Computed values

| Crystal | Symmetry | Case | Method | E_vac − E_CBM [eV] |
|---|---|---|---|---|
| MgCd3SeTe3 | P3m1 | (11-20) surface, 6.8 Å film | PBEsol | 3.71 |
| KRhSe2 | P-3m1 | (10-10) surface, 9.9 Å film | r2SCAN | 3.72 |
| Cs2CaCl2I2 | I4/mmm | (100) surface, 8.1 Å film | HSE06 | 1.42 |
| Cs3ClBr2 | No. 164 | (10-10) surface, 4.3 Å film | HSE06 | 1.37 |